Simulation summary

Within DFT-r2SCAN, Zr₂H₃ (space group P4₂/mcm) is found to have a density of 5.67 g/cm³, an energy above competing phases of 8 meV/atom, a cohesive energy of 4.24 eV/atom and a states at Fermi level of 0.20 per eV per atom. Within an optimally tuned hybrid (PBE-based, with a spin-orbit correction), Y₂(SO₄)₃ (space group R-3c) is found to have a calculated excess of the least direct gap over the band gap, by the optimally tuned hybrid of 0.00 eV. A (0001)-oriented surface of CaCu₂Si (space group P6₃/mmc) was studied in DFT-r2SCAN, where its surface energy equals 1.00 J/m2. Bi₈NiSi₇O₂₈ (space group P1) was studied in DFT-r2SCAN, where its net magnetic moment equals 0.00 μB/atom. V_{O}⁰ in Ag₄SiO₄ (space group P4₂/n) (at the O-rich extreme) was studied in DFT-r2SCAN, where its formation energy equals 3.30 eV. Within RPBE, a (102)-oriented surface of CoNi₃Ge₄ (space group P2₁/m) (spin-unpolarized) is found to have a work function of 4.64 eV. Within r2SCAN+rVV10, the (110) surface of Cd4TeSe2S (space group I-42m) is found to have a semilocal electron affinity of 4.72 eV and a semilocal ionisation energy of 5.86 eV. A (213)-oriented surface of Mn₅SiB₂ (space group I4/mcm) was studied in DFT-r2SCAN, where its surface energy equals 2.32 J/m2. Within DFT-r2SCAN, Agᵢ in Bi₂Mg₄O₉ (space group P-3c1) (remark: may include the filling of a band) is found to have a binding energy of one added Ag atom of -2.89 eV. KInTe₂ (space group I4/mcm) was studied in DD-RSH-CAM with spin-orbit coupling, where its calculated band gap equals 1.95 eV. Within DFT-r2SCAN, Ni₄Ta₂O₉ (space group Pbcn) is found to have a formation energy of -2.07 eV/atom. Within DFT-r2SCAN, DyPd4P2 (space group P42/mnm) is found to have a shear modulus of 29 GPa and a Young's modulus of 81 GPa. Within DFT-r2SCAN, Ca₂AlF₇ (space group Pnma) is found to have a bulk modulus of 78 GPa. La₅Si₃ (space group I4/mcm) was studied in DFT-r2SCAN, where its bulk modulus equals 54 GPa. La₂AgN (space group Cmcm) was studied in DFT-r2SCAN (remark: another defect is cheaper), where its energy of the cheapest swap of two unlike atoms equals 2.36 eV. Ti₂PtSi₂ (space group P4/mbm) was studied in DFT-r2SCAN, where its volume equals 14.7 Å³/atom. V_{Pd}⁰ in Sc₃Pd₄ (space group R-3) (at the Pd-rich extreme) was studied in DFT-r2SCAN, where its formation energy equals 1.69 eV. Within r2SCAN+rVV10, Ga₂AlAsTe₃ (space group Cm) is found to have a shear modulus of 27 GPa and a Young's modulus of 67 GPa. A (100)-oriented surface of W₃Fe₃N (space group Fd-3m) was studied in DFT-r2SCAN, where its surface energy equals 2.90 J/m2. BaZn (space group Pm-3m) was studied in DFT-r2SCAN, where its formation energy equals -0.16 eV/atom. Y₂Ta₃Si₄ (space group Pnma) was studied in DFT-r2SCAN, where its volume equals 17.8 Å³/atom. magnesite (MgCO3) (space group R-3c) was studied in r2SCAN+rVV10 (on a learned potential's structures, which DFT didn't relax again where its forces were small, with any size correction from that potential's own relaxations), where its migration barrier for interstitial Cu along the easiest path equals 0.741 eV. Ba2InTaO6 (space group Fm-3m) was studied in the study of doping limits (r2SCAN, against HSE06's band edges), where its n-type doping limit below the conduction-band bottom equals 1.80 eV and its p-type doping limit above the valence-band top equals 1.15 eV. AgZn₂BO₄ (space group I-42m) was studied in r2SCAN+rVV10, where its volume equals 10.3 Å³/atom.